Calculated properties

[r2SCAN+rVV10//rev-vdW-DF2] the reaction HCOOH* → HCO* + OH* on Rh(111) precovered with 1.9 (EtCp) per nm², 1.57 nm² cell (remark: the same calculation in rev-vdW-DF2 missed its lab check on clean surfaces' barriers; the slab's lower magnetic state isn't used): forward barrier E_a,fwd, referenced to the adsorbed reactant = 0.36 eV, reverse activation barrier from the separately adsorbed products = 0.73 eV
[RPBE//rev-vdW-DF2] H2O* → OH* + H* on Ru(0001) precovered with 2.9 CH2CHCH2/nm², 1.02 nm² of surface per periodic cell (remark: the reactant is unbound in this method, so this means little): forward barrier E_a,fwd, referenced to the adsorbed reactant = 0.68 eV
[rev-vdW-DF2] dissociation of adsorbed Ni(PF3) into adsorbed Ni and adsorbed PF3 on the Al-terminated NiAl(100) surface (remark: this method missed its lab check; only an estimate, as no saddle converged): forward barrier E_a,fwd, referenced to the adsorbed reactant = 1.15 eV
[RPBE//rev-vdW-DF2] the reaction CH2CH* → C2H2* + H* on Ir(100): forward barrier E_a,fwd, referenced to the adsorbed reactant = 0.26 eV
[RPBE//rev-vdW-DF2] CCCC* dissociation into CCC* and C* on the Al/Ru-terminated RuAl(110) surface: forward barrier E_a,fwd, referenced to the adsorbed reactant = 1.23 eV
[rev-vdW-DF2] MoO2Cl2* → MoOCl2* + O* on Mo(321) already carrying 5.4 × 10¹⁴ Al adatoms/cm², 1.11 nm² of surface per periodic cell (remark: this method missed its lab check on clean surfaces' barriers; it may split as it lands): forward barrier E_a,fwd, referenced to the adsorbed reactant = 0.43 eV
[r2SCAN+rVV10//rev-vdW-DF2] surface step Al(CH3)3Cl* → Al(CH3)2Cl* + CH3* on aluminum/copper-terminated θ-CuAl2(101) (remark: the same calculation in rev-vdW-DF2 missed its lab check): forward barrier E_a,fwd, referenced to the adsorbed reactant = 0.20 eV
[optB88-vdW//rev-vdW-DF2] SiH3Cl(ads) → SiH3(ads) + Cl(ads) over Cl-precovered (6.9 per nm²) Ni/Si-terminated NiSi(111), 1.16 nm² of surface per periodic cell (remark: the same calculation in rev-vdW-DF2 missed its lab check on clean surfaces' barriers; the surface itself rearranges; the layer rearranges into a higher form than its reference, and a lower one may exist; DFT didn't follow the whole path): forward barrier E_a,fwd, referenced to the adsorbed reactant = 1.78 eV, E_TS − E(gas-phase reactant) = 1.36 eV